| crystal | symmetry | case | functional | maximum dynamically screened moment of a d shell in the paramagnetic state [μB] | largest instantaneous d-electron local moment [μB] |
|---|---|---|---|---|---|
| VPt2S3Se3 | Cm | - | PBEsol+DMFT | 1.173 | 2.028 |
| MnSe | P-3m1 | (0001) plane strained biaxially by -1% | PBEsol+DMFT | 4.741 | 4.767 |